Calculations on CdS(10-10) [P6_3mc] on BaS3(101) [P-42_1m], coincidence cell 2 with r²SCAN+rVV10 with HSE06 band edges yield a VBO (film relative to the substrate) of -0.445 eV and a CBO (film relative to the substrate) of -0.705 eV.
With r²SCAN+rVV10 with HSE06 band edges, we obtain for MgSe(100) [Fm-3m] on AlGaAs2(100) [P-4m2] [zincblende (110)] a VBO (film relative to the substrate) of -1.59 eV and a CBO (film relative to the substrate) of -0.800 eV.
With r²SCAN+rVV10 with HSE06 band edges, we obtain for P42/mnm MgF2(100) on R-3m Sr3V2O8(01-12) a VBO (film relative to the substrate) of -3.28 eV and a CBO (film relative to the substrate) of 1.11 eV.
With r²SCAN+rVV10 with HSE06 band edges, we obtain for SrWO4(101) [I4_1/a] on Bi2O2Se(112) [I4/mmm] a VBO (film relative to the substrate) of -2.45 eV and a CBO (film relative to the substrate) of 2.55 eV.
Calculations on NaF(100) [Fm-3m] on GeSe(100) [Pnma] with r²SCAN+rVV10 with HSE06 band edges yield a VBO (film relative to the substrate) of -3.62 eV and a CBO (film relative to the substrate) of 3.88 eV.
Calculations on GaF3(10-14) [R-3c] on KZnF3(110) [Pm-3m] with r²SCAN+rVV10 with HSE06 band edges yield a VBO (film relative to the substrate) of -2.19 eV and a CBO (film relative to the substrate) of -0.804 eV.
Calculations on NaCl(100) [Fm-3m] on Nd2O2Se(01-11) [P-3m1], coincidence cell 2 with r²SCAN+rVV10 with HSE06 band edges (remark: 4f levels left out) yield a VBO (film relative to the substrate) of -2.66 eV and a CBO (film relative to the substrate) of 1.05 eV.
With r²SCAN+rVV10 with HSE06 band edges, we obtain for Fm-3m CaF2(111) on I41/amd TbPO4(100) (remark: 4f levels left out) a VBO (film relative to the substrate) of -1.21 eV and a CBO (film relative to the substrate) of 0.371 eV.
With r²SCAN+rVV10 with HSE06 band edges, we obtain for F-43m GaP(110) on C2221 Y3TaO7(100) a VBO (film relative to the substrate) of 2.11 eV and a CBO (film relative to the substrate) of -0.748 eV.
With r²SCAN+rVV10 with HSE06 band edges, we obtain for NaTmS2(10-14) [R-3m] on WSe2(0001) [P6_3/mmc] (remark: 4f levels left out) a VBO (film relative to the substrate) of -0.637 eV and a CBO (film relative to the substrate) of 1.11 eV.
With r²SCAN+rVV10 with HSE06 band edges, we obtain for AlSb(110) [F-43m] on Gd2O3(110) [Ia-3] (remark: 4f levels left out) a VBO (film relative to the substrate) of 3.15 eV and a CBO (film relative to the substrate) of -0.687 eV.
With r²SCAN+rVV10 with HSE06 band edges, we obtain for SrY2O4(001) [Pnma] on Ge(111) [Fd-3m] a VBO (film relative to the substrate) of -3.06 eV and a CBO (film relative to the substrate) of 1.57 eV.
With r²SCAN+rVV10 with HSE06 band edges, we obtain for BeTe(110) [F-43m] on Bi12GeO20(110) [I23] a VBO (film relative to the substrate) of 1.83 eV and a CBO (film relative to the substrate) of 0.842 eV.
Calculations on RbBr(100) [Fm-3m] on CaO(100) [Fm-3m], coincidence cell 2 with r²SCAN+rVV10 with HSE06 band edges yield a VBO (film relative to the substrate) of -1.51 eV and a CBO (film relative to the substrate) of -1.46 eV.
With r²SCAN+rVV10 with HSE06 band edges, we obtain for BeF2(10-10) [P3_121] on MgTe(10-10) [P6_3mc] a VBO (film relative to the substrate) of -6.69 eV and a CBO (film relative to the substrate) of 1.26 eV.
Calculations on TiO2(100) [P4_2/mnm] on HfSiO4(110) [I4_1/amd], coincidence cell 2 with r²SCAN+rVV10 with HSE06 band edges yield a VBO (film relative to the substrate) of 0.828 eV and a CBO (film relative to the substrate) of -3.09 eV.